{"formula": "Hf2ZrPd9", "sg": "P4/mmm", "case": "neutral Pd vacancy (site 2 of 4), 24-atom cell, from the pure elements", "xc": "DFT-HSE06", "remark": "doubtful: it includes the strain energy of another functional's geometry", "formation energy [eV]": 2.7}
{"formula": "Mg2InN", "case": "(11-20)-oriented film, about 8 Å thick (on the ordered crystal's own axes), with Al for the outermost In", "xc": "DFT-r2SCAN", "remark": "doubtful", "electronic density of states near the Fermi level (within about 0.2 eV) [states/eV per atom]": 0.208}
{"formula": "MgPt3O6", "sg": "Cmmm", "case": "Li incorporated on the Mg sublattice (Li_Mg), 1 in 4", "xc": "DFT-HSE06", "remark": "doubtful", "total spin moment per cell [μB]": 0.000, "highest spin moment of any atom [μB]": 0.000}
{"formula": "Pt2SnBi", "sg": "P-6m2", "case": "neutral N interstitial (N_i), 32-atom cell", "xc": "r²SCAN+D3(BJ)", "electronic density of states near the Fermi level (within about 0.4 eV) [states/eV per atom]": 0.379}
{"formula": "Au5Ag", "sg": "P4/mmm", "case": "neutral vacant Ag site (Va_Ag), 24-atom cell, Ag-rich", "xc": "DFT-HSE06", "remark": "doubtful: it includes the strain energy of another functional's geometry", "formation energy [eV]": 0.9}
{"formula": "Cs2K2OsO4", "sg": "C2/m", "case": "(010) surface, 12.8 Å film", "xc": "DFT-HSE06", "calculated energy band gap [eV]": 1.3}
{"formula": "Li3CeSb2", "sg": "P-3m1", "case": "(10-10) surface, 7.9 Å film", "xc": "DFT-PBEsol", "surface energy σ [J/m^2]": 1.0}
{"formula": "TiFeCoSn", "sg": "F-43m", "case": "(110) surface, 8.5 Å film", "xc": "DFT (LDA)", "electronic density of states near the Fermi level (within about 0.2 eV) [states/eV per atom]": 1.202, "spin polarisation of the electronic states near the Fermi level [%]": -21.93, "highest spin moment of any atom [μB]": 1.893}
{"formula": "Cd2Sn2SeS2Te", "sg": "P4mm", "xc": "DFT-r2SCAN", "atomic volume [Å^3/atom]": 26}
{"formula": "ordered Ge1.5Si3.5C", "sg": "P3m1", "xc": "DFT (LDA)", "electronic density of states near the Fermi level (within about 0.4 eV) [states/eV per atom]": 0.119}
{"formula": "CaSnN2", "sg": "R-3m", "xc": "DFT-r2SCAN", "lattice parameter along the a axis [Å]": 3.314, "c [Å]": 16.57}
{"formula": "ScAgSe2 (1 0 0) surface", "sg": "P212121", "case": "4.0 Å film", "xc": "DFT-r2SCAN", "surface energy σ [J/m^2]": 0.3}
{"formula": "ordered Mo0.5W1.5CoNi4Cu", "sg": "I4/mmm", "xc": "PET-OMat-S (machine-learned potential)", "VRH shear modulus G [GPa]": 56.22, "Young's modulus (Voigt–Reuss–Hill average) [GPa]": 155.7, "maximum zone-centre phonon frequency ω_max of the modelled cell [1/cm]": 244.3, "ΔE_mix vs. P4/mmm W2CoNi4Cu and P4/mmm Mo2CoNi4Cu [meV atom⁻¹]": 3.069, "ν_H": 0.385, "polycrystalline P-wave velocity [km s⁻¹]": 5.065}
{"formula": "Ti3NbGe5Si3", "sg": "P2", "case": "neutral vacant Si site (Va_Si) (next to 5 Ge, 1 Nb, 4 Si and 4 Ti), 36-atom cell, from the pure elements", "xc": "WC", "remark": "doubtful: it includes the strain energy of another functional's geometry", "formation energy [eV]": 2.3}
{"formula": "NbW (0 0 1) surface", "sg": "P4/nmm", "case": "19.4 Å film", "xc": "DFT-r2SCAN", "WF [eV]": 3.9}
{"formula": "Ta4AlGe", "sg": "I422", "case": "neutral vacant Ta site (Va_Ta), 24-atom cell, from the pure elements", "xc": "DFT-PBEsol", "formation energy [eV]": 2.7}
{"formula": "potassium tantalate (10-11) surface", "sg": "R-3", "case": "13.6 Å film", "xc": "vdW-DF-C09", "VBM depth below vacuum [eV]": 5.6}
{"formula": "ordered Hf3.5Ti0.5C3N", "sg": "Cm", "case": "P incorporated on the N sublattice (P_N) (site 2 of 2), 1 in 4", "xc": "OFR2", "electronic density of states near the Fermi level (within about 0.4 eV) [states/eV per atom]": 0.152}
{"formula": "Ta5Mn4Fe (1 1 0) surface", "sg": "P4/mmm", "case": "8.6 Å film", "xc": "HISS", "electronic density of states near the Fermi level (within about 0.2 eV) [states/eV per atom]": 0.298, "spin polarisation of the electronic states near the Fermi level [%]": -6.62, "highest spin moment of any atom [μB]": 3.791}
{"formula": "TiNbWAl (1 1 0) surface", "sg": "P4mm", "case": "11.5 Å film", "xc": "DFT-PBEsol", "WF [eV]": 4.7}
{"formula": "Ag2S3 (1 0 0) surface", "sg": "Fdd2", "case": "15.0 Å film", "xc": "HISS", "calculated energy band gap [eV]": 2.2}
{"formula": "YScIn2N4", "sg": "P21/m", "xc": "DFT-PBEsol", "remark": "doubtful", "harmonic average of the effective mass of holes over crystal directions [mₑ]": 0.515}
{"formula": "Sc2Pd3Au4", "sg": "C2/m", "xc": "PET-MAD-S 1.6 (machine-learned potential)", "ΔE_f [eV per atom]": -0.7}
{"formula": "Zr2CuGe4", "sg": "Cmcm", "case": "Si incorporated on the Ge sublattice (Si_Ge) (site 3 of 4), 12.5% Si", "xc": "r²SCAN+rVV10", "electronic density of states near the Fermi level (within about 0.4 eV) [states/eV per atom]": 0.275}
{"formula": "NaLa2TlTe4", "sg": "P2/m", "case": "Cd incorporated on the Tl sublattice (Cd_Tl), 1 in 4", "xc": "r²SCAN50", "remark": "doubtful: a hybrid seldom loses a moment, so this one has probably kept a false state from its start", "calculated maximum gap around the Fermi energy [eV]": 1.907, "calculated ε(lowest unoccupied) − ε(highest occupied) [eV]": 0.000, "total spin moment per cell [μB]": 0.000, "highest spin moment of any atom [μB]": 0.000}
{"formula": "alpha-quartz silica", "sg": "P3221", "case": "Li incorporated on the Si sublattice (Li_Si), 8.33% Li", "xc": "DFT-PBEsol", "calculated maximum gap around the Fermi energy [eV]": 4.714, "calculated ε(lowest unoccupied) − ε(highest occupied) [eV]": 0.073, "expt.": "undoped SiO2 (quartz, P3121): band gap = 9.0 eV (approximate)"}
{"formula": "Y3PtZn3Si2", "sg": "P-62m", "xc": "r²SCAN+D3(BJ)-ATM", "ΔE_f [eV per atom]": -0.9}
{"formula": "GaAlNAs (1 0 0) surface", "sg": "Pmn21", "case": "3.5 Å film", "xc": "r²SCAN+D4", "calculated E_g^dir [eV]": 2.541}
{"formula": "ordered Ga0.4Al0.6As", "sg": "C2", "case": "neutral vacant Al site (Va_Al) (site 1 of 2), 40-atom cell", "xc": "PBE0", "remark": "doubtful: the moment doesn't fit the electron count, so bands are partly filled on this k-mesh", "calculated maximum gap around the Fermi energy [eV]": 1.296, "calculated ε(lowest unoccupied) − ε(highest occupied) [eV]": 0.000, "total spin moment per cell [μB]": 1.5, "highest spin moment of any atom [μB]": 0.311}
{"formula": "ordered Cd0.4Zn0.6Te", "sg": "Cm", "case": "Al incorporated on the Cd sublattice (Al_Cd) (site 2 of 2), 1 in 6", "xc": "r²SCAN+D3(BJ)", "substitutional energy [eV]": 1.5}
{"formula": "ordered Ga0.2Al0.8As (1 0 0) surface", "sg": "I-4m2", "case": "8.0 Å film", "xc": "DFT-r2SCAN", "VBM depth below vacuum [eV]": 5.6}
{"formula": "Mg3Ga", "case": "(111)-oriented film, about 12 Å thick, with In for the outermost Ga", "xc": "SCAN+rVV10", "remark": "doubtful", "electronic density of states near the Fermi level (within about 0.2 eV) [states/eV per atom]": 0.377}